DFT results

compound	space group	system	functional	remark	ΔEf [eV]
OsGa2	Fddd, orthorhombic	neutral Ga-on-Os antisite (GaOs), 36-site supercell, μ_Ga at the Ga-rich limit	AM05	doubtful: it includes the strain energy of another functional's geometry	2.29
Sn2Si2CGe3	Cmm2, orthorhombic	neutral vacancy on the Si sublattice (VSi) (next to 1 C), 32-atom supercell, referenced to the pure elements	DFT-HSE06	doubtful: it includes the strain energy of another functional's geometry	3.37